{"compound": "tetragonal WCo₄Al₃", "space_group": "I4/mmm, no. 139", "method": "DFT-HSE06", "remark": "doubtful: it includes the strain energy of another functional's geometry", "formation energy [eV/atom]": -0.4}
{"compound": "scheelite-type strontium molybdate", "measured": "formation enthalpy = -370.3 kcal/mol (298 K)", "method": "rVV10", "formation energy [eV/atom]": -2.8}
{"compound": "rhombohedral InB₄P₃N₂", "space_group": "R3m, no. 160", "method": "DFT (LDA)", "remark": "doubtful: it includes the strain energy of another functional's geometry", "formation energy [eV/atom]": -0.3}
{"compound": "CuAgHgSiSe2Te2", "space_group": "C2", "method": "PET-OMat-S (machine-learned potential)", "formation energy [eV/atom]": -0.2}